{"formula": "monoclinic W2As3", "sg": "C2/m", "xc": "r2SCAN", "bulk modulus [GPa]": 144}
{"formula": "MgAlHf2N4", "sg": "P4/mmm", "xc": "r2SCAN", "bulk modulus [GPa]": 245}
{"formula": "monoclinic ordered Ta5Te2.5Se6.5", "sg": "Cm", "xc": "r2SCAN+rVV10", "bulk modulus [GPa]": 67}
{"formula": "Hf9Pd4Au", "sg": "P4/mmm", "xc": "r2SCAN", "bulk modulus [GPa]": 142}
{"formula": "Na2CoSiO4", "sg": "Pc", "xc": "r2SCAN+U", "bulk modulus [GPa]": 83}
{"formula": "triclinic Na4Ni7O16", "sg": "P-1", "xc": "PBEsol", "bulk modulus [GPa]": 83}
{"formula": "Ta5WSb2", "sg": "P4/mmm", "xc": "r2SCAN", "bulk modulus [GPa]": 195}
{"formula": "hexagonal Nb4Mo10P7S14", "sg": "P6_3", "xc": "r2SCAN+rVV10", "bulk modulus [GPa]": 72}